First-principles data

ordered Rb₀.₅K₂.₅Bi (P3m1, #156) / r2SCAN+rVV10 / Bi 6p orbital occupancy per atom: 4.7 / VBM-referenced center of mass of the occupied Bi 6p partial DOS: -0.35 eV
Ca4AgGa3 (Pmm2) / DFT (r2SCAN) / V/N: 26 Å^3/atom
YMgSi (P6̄2m, #189) / DFT (r2SCAN) / formation energy per atom: -0.6 eV atom⁻¹
Ba₂Cu₂F₇ (P1̄, #2) / DFT (r2SCAN) / electron band mass: 33.00 m₀